Calculated properties

* α-cristobalite SiO2(101) terminated by 4.9 non-geminal single silanol groups per nm², reaction O-SiMe2(NMe2)* + H2O → O-SiMe2(OH)* + HNMe2 (co-reactant's ligand exchange; following O-H* + SiMe2(NMe2)2 → O-SiMe2(NMe2)* + HNMe2; the grafted Si is bonded to one O of the surface), 1.63 nm² surface cell: HSE06-D3(BJ)//r2SCAN+rVV10 (remark: r2SCAN+rVV10 missed its lab check on barriers; a higher saddle may lie on the way) activation barrier (from the adsorbed state) 1.04 eV, transition-state energy (relative to the separated reactants) 0.29 eV, reverse barrier (from the adsorbed products) 0.68 eV
* Si(100)-(2×1), with one Cl on each dimer atom, etch step (*Ge)(*Si)(*SiCl)SiCl + HCl(g) → (*Ge)(*SiCl)SiCl2 + *SiH (HCl breaking the Si-Si back bond; Ge in place of one of the site's Si neighbours), 1.18 nm² cell: RPBE//r2SCAN+rVV10 (remark: r2SCAN+rVV10 missed its lab check on barriers; a higher saddle may lie on the way) activation barrier (from the adsorbed state) 2.23 eV, transition-state energy (relative to the separated reactants) 2.30 eV, reverse barrier 1.40 eV, overall barrier (largest rise from any state to a later one) 2.30 eV
* 2×1-reconstructed Si0.5Ge0.5(100) surface, one H per dimer atom, etch step (*Si)2(*SiH)GeH + HF(g) → (*Si)2GeHF + *SiH2 (HF breaking the Ge-Si dimer bond), reactant-state bonds at one Ge centre: r(Ge–H) = 1.54 Å, r(Ge–Si) = 2.40/2.41/2.44 Å, cell area = 1.22 nm²: rev-vdW-DF2//r2SCAN+rVV10 (remark: r2SCAN+rVV10 missed its lab check on barriers; one random arrangement of the alloy) activation barrier (from the adsorbed state) 1.39 eV, transition-state energy (relative to the separated reactants) 1.26 eV, reverse barrier 1.62 eV, overall barrier (largest rise from any state to a later one) 1.39 eV
* amorphous Si3N4 with 4.3 NH2 and 4.3 NH per nm², reaction N-H* + MoF6 → N-MoF5* + HF, 1.16 nm² cell: HSE06-D3(BJ)//r2SCAN+rVV10 (remark: r2SCAN+rVV10 missed its lab check on barriers; a lower path may exist; its edge-sharing tetrahedra may be unusually reactive; one patch of a glass that a learned potential made; the slab has a lower form) activation barrier (from the adsorbed state) 0.60 eV, transition-state energy (relative to the separated reactants) -0.55 eV